Task: estimate the r2SCAN ΔSCF result for Ca replacing Al next to interstitial Cu in α-alumina (R3̄c) (charge 0, atom: Cu with 6 O at 2.01 to 2.13 Å and 2 Al at 2.17 to 2.29 Å, part of the defect) (remark: such values missed their lab check, which had only other elements).
Answer: Cu 2p XPS chemical shift vs. Cu on the Al site (q = -2) 2.44 eV, Cu 2p initial-state CLS vs. Cu_Al (q = -2) 2.39 eV and final-state contribution to the Cu 2p core-level shift relative to Cu on the Al site in charge state -2 0.05 eV